With the study of a defect in HSE06 (with r²SCAN's lattice and size correction), we obtain for the point defect Zr(Er) in ErBiO3 in Ibca, #73 (remark: 4f levels left out) a HSE06 donor transition level of the dopant below the conduction-band minimum of 0.80 eV, a HSE06 acceptor ionisation energy of the defect, measured from the top of the valence band of 2.38 eV and a deepest defect transition level measured from the nearer of the VBM and CBM (HSE06) of 0.80 eV.